{"formula": "CdSc2O4", "sg": "Fd-3m", "case": "put: acceptor, on: cation, density: 19, kelvin: 700, level: hse06-edges", "xc": "py-sc-fermi, on r2SCAN's energies with HSE06's band edges", "remark": "or less", "log10 of the free hole concentration in cm⁻³ at 700 K": 8.2}